We ran HISS on Hg on Hf's site in monoclinic HfO2 in P21/c (net spin 1 μB at charge -3 and 0 μB at charge -4, in a metastable form at charge -4) (remark: one charge is never the lowest (negative U); one vibration describes it poorly; the host also self-traps holes; such barriers missed their lab check, and real ones can be far lower) and found that its Marcus barrier for valence-band hole capture by the -4 charge state is 2.01 eV.
When the gas-phase ion-pair formation e⁻ + SiMeF → SiF⁺ + CH3⁻ + e⁻ is calculated with PBE0-D3(BJ)//ωB97X-D3(BJ) (remark: not checked against measurements), the thermodynamic threshold energy at 0 K is 10.72 eV.
When an H atom (neighbours In at 2.03 Å (which has 5 O); nearest O at 2.65 and 2.72 Å; H at 0.930 Å) at an O vacancy holding two H (charge +1; as H2; the missing O was bonded to 2 In, 1 Ga and 1 Zn; nearest metals Zn at 2.3 Å, In at 2.3 Å, In at 2.5 Å, Ga at 2.5 Å and In at 3.3 Å) in amorphous In-Ga-Zn oxide (In:Ga:Zn = 1:2:1) is calculated with HSE06 on r2SCAN geometries (remark: not checked against measurements; a learned potential made the glass; this form is never the stable one in HSE06), the Fermi contact term of the ¹H hyperfine interaction is 238 MHz, the principal ¹H hyperfine coupling constant of least magnitude is 224 MHz, the ¹H hyperfine coupling tensor principal component (intermediate in magnitude) is 228 MHz and the largest-magnitude principal value of the ¹H hyperfine tensor is 260 MHz.
When polar orthorhombic (Pca21) ZrO2 with Sc on 6.25% of the cation sites and compensating vacancies on 1.56% of the O sites ((001) film at -2% biaxial strain, one quasi-random Zr30Sc2O63 cell, lowest unconstrained path found for polarization reversal in 32 formula units) is calculated with DFT (LDA) (remark: not checked against measurements; the path passes a structure below both polar states), the switching barrier Eb is 28.5 meV per formula unit.
When the etch step (*Si)2(*SiH)SiH + HBr(g) → (*Si)2(*SiH)SiBr + H2(g) (HBr replacing H) on mono-H-terminated Si(100)-(2×1) (one H bonded to each dimer atom) (surface unit cell of 1.18 nm²) is calculated with transition-state theory on HSE06-D3(BJ)//r2SCAN+rVV10 (remark: r2SCAN+rVV10 missed its lab check on barriers), the log10 of the gas-surface reaction rate per open site in s⁻¹ at 1 Torr and 25 °C, gas phase as the initial state is -12.3, the log10 of the gas-surface reaction rate per open site in s⁻¹ at 1 Torr and 250 °C, gas phase as the initial state is -5.7, the log10 of the gas-surface reaction rate per open site in s⁻¹ at 1 Torr and 600 °C, gas phase as the initial state is -2.0, the common logarithm of the elementary-step rate constant in s⁻¹ at 25 °C, referenced to the adsorbed state is -6.8, the common logarithm of the elementary-step rate constant in s⁻¹ at 250 °C, referenced to the adsorbed state is 1.4 and the common logarithm of the elementary-step rate constant in s⁻¹ at 600 °C, referenced to the adsorbed state is 5.7.
We ran PW6B95-D3(BJ)//ωB97X-D3(BJ) on the gas-phase reaction MoF6 + Si(NH2)(OSiH3)3 → Mo(NH2)F5 + SiF(OSiH3)3 (second reactant: a molecular model of an amino group on oxide; surface modeled: silicon oxynitride) (remark: not checked against measurements) and found that its ΔH‡ (298 K, singlet path, vs. separated reactants) is 5.3 kJ mol⁻¹.
We ran r2SCAN+rVV10 on Ca/Ta co-doped rocksalt AlN with 8.33% Ca and 4.17% Ta on the cation sites (σ = 0, single SQS configuration, Al42Ca4Ta2N48) and found that its Q_Bader(Al), mean is 2.53 e, its Q_Bader(Ta), mean is 2.67 e, its Q_Bader(Ca), mean is 1.37 e and its Q_Bader(N), mean is -2.44 e.
When the removal of one surface atom as Ru(g) on H-covered Ru(0001) at a coverage of 7.9 H atoms/nm², starting from the clean surface (surface unit cell of 0.76 nm²) is calculated with RPBE//r2SCAN+rVV10 (remark: not checked against measurements; an upper bound), the minimum removal energy over the sites sampled, any ligands coming from the surface is 7.40 eV.